First-principles data

GLLB-SC run on Ge3 Hf3 N8 in P6̄, No. 174, ε_biax = +2% in the (0001) plane finished: calculated minimum direct energy gap = 3.113 eV
PBEsol0 run on O6 P1 Pb1 Sb1 in P312, No. 149, with the lattice vectors of SbPbAsO₆ finished: calculated minimum direct energy gap = 4.282 eV